DFT results

According to RPBE, LaNi2Al3(110) surface (space group Cmcm, no. 63) has an E_ads(dissociated CH4, adjacent fragments, RPBE) of 0.11 eV.
At the r2SCAN level, Cs2Ag2SnS4 (space group P2/c, no. 13) shows an average volume per atom of 28.7 A^3/atom.